{"compound": "monoclinic gallium sesquioxide", "system": "Cd_Ga defect, charge +1, spin 1, on the Ga site with 6 O at a mean 2.00 Å, about Cs symmetry, nucleus: O with 3 Ga at 1.88 to 2.04 Å and 1 Cd at 2.20 Å, 2.78 Å from the atom with the most spin, mean of 2 alike", "method": "HSE06", "¹⁷O principal hyperfine coupling constant (smallest in magnitude) [MHz]": 0.03, "¹⁷O A-tensor eigenvalue of intermediate magnitude [MHz]": -0.25, "largest-magnitude principal value of the ¹⁷O hyperfine tensor [MHz]": -27.6, "A_iso^core(¹⁷O) [MHz]": 7.82}
{"compound": "otherwise H-terminated Si(110)", "system": "band of the Si-H stretch of SiH bonded to three Si (4 modes per cell) at the reacting site after the step BCl3(g) → BCl2* + Cl* (at two bonded surface atoms (bare Si and bare Si)), supercell cross-section 1.3 nm²", "method": "GGA-PBEsol", "remark": "not checked against measurements; the product may have lower forms", "out-of-plane IR intensity per cell [km/mol]": 13}
{"compound": "the reaction Al(CH3)2Cl* → Al(CH3)2* + Cl* on Al-terminated Al3Ti(110) precovered with 3.6 CH3CH(CH3)O per nm²", "system": "1.4 nm² cell", "method": "optB88-vdW//rev-vdW-DF2", "remark": "the same calculation in rev-vdW-DF2 missed its lab check on clean surfaces' barriers; the saddle has no imaginary mode on a rigid slab; the layer rearranges into a higher form than its reference, and a lower one may exist; it binds differently on the clean surface; the clean surface's value is doubtful", "transition-state energy relative to that on the clean surface, both referenced to the gas phase [eV]": 0.43}
{"compound": "amorphous phase of In-Ga-Zn-O with 1:3:2 cation stoichiometry", "system": "In atom (bonded to 4 O; to 5 O without the defect; 2.34 Å from the defect) at an O vacancy (charge 0; the missing O was bonded to 2 In, 1 Ga and 1 Zn; nearest metals In at 1.8 Å, Zn at 1.9 Å, In at 2.3 Å, Zn at 3.2 Å and Ga at 3.2 Å)", "method": "HSE06 on r2SCAN geometries", "remark": "such values missed their lab check, which had only other elements; a learned potential made the glass; includes a lasting rearrangement of the glass; the sign means little, as η is near 1", "¹¹⁵In nuclear quadrupole coupling constant (C_Q) [MHz]": 246}
{"compound": "interstitial-type O defect near the boundary of non-crystalline HfO2 on non-crystalline In2O3", "system": "2.4 Å into the amorphous HfO2 from interface 1, bonded to 1 Hf + 2 O at charge +2, bonded to 2 Hf + 2 In at charge -2, Fermi level at the VBM of amorphous In2O3, against O2 molecules", "method": "r²SCAN", "remark": "one site in one model; the defect moves or rebonds away from this site; not checked against measurements", "formation energy of the +1 charge state [eV]": 0.31, "formation energy of the 0 charge state [eV]": 0.46, "formation energy of the -1 charge state [eV]": 1.44, "formation energy of the -2 charge state [eV]": 1.84}
{"compound": "amorphous phase of In-Ga-Zn-O with 1:1:4 cation stoichiometry", "system": "O atom (bonded to 1 Ga and 2 Zn; 2.89 Å from the defect) at an O vacancy holding two H (charge +2; as one H on metal and a hydroxyl; the missing O was bonded to 1 In, 1 Ga and 2 Zn; nearest metals Ga at 1.9 Å, Zn at 2.0 Å, In at 2.6 Å, Ga at 3.3 Å and Zn at 3.5 Å)", "method": "r²SCAN", "remark": "not checked against measurements; a learned potential made the glass; the structure isn't a minimum in HSE06; without the cell's charged background, about 0.2 eV higher per unit of positive charge; with the core hole its sign may differ", "initial-state contribution to the O 1s binding energy shift from the average over O atoms in the defect-free film [eV]": 0.09, "ΔEB(O 1s, initial state) with respect to the same site in the defect-free cell [eV]": 0.04}
{"compound": "Si dangling bond (backed by two Si and one Ge) with added OH near the interface of HfO2/SiO2 on Si0.5Ge0.5(001) strained to Si", "system": "0.6 Å below interface 1 on the Si0.5Ge0.5 side, top SiO2/Si0.5Ge0.5(001) interface", "method": "HISS", "remark": "one site in one model; the site was built around H, so may be tight; a lower structure may be missing; its depth differs with its charge; not checked against measurements", "binding energy (positive if bound) relative to a free OH radical, charge 0 before and after [eV]": 4.73, "Eb (positive = bound) vs. free OH radical, EF = E_VBM of Si0.5Ge0.5 [eV]": 4.73, "binding energy relative to an isolated OH radical (positive if bound), EF at the middle of the Si0.5Ge0.5 gap [eV]": 4.73, "energy released on binding a free OH radical, EF at the CBM of Si0.5Ge0.5 [eV]": 4.36}
{"compound": "slab model of the antipolar orthorhombic Pbca Hf0.5Zr0.5O2 (100) surface (free-standing, 6 cation layers)", "system": "alternating Hf/Zr planes, 2 Cl substituting for each of 1 O per 27 Å² per side, indexed to a 10.0 × 5.2 × 5.1 Å cell", "method": "one-shot HSE06 on r2SCAN+rVV10 orbitals and geometries", "remark": "not checked against measurements; the k-mesh can miss a band edge", "depth of the bulk conduction band minimum below the mean vacuum level of the two faces [eV]": 4.04}